Simulation summary

formula & space group & method & shear modulus [GPa] & Young's modulus [GPa] \\
\hline
MgSn(PO$_{4}$)$_{2}$ & C2/m, no. 12 & DFT-r2SCAN & 66 & 159 \\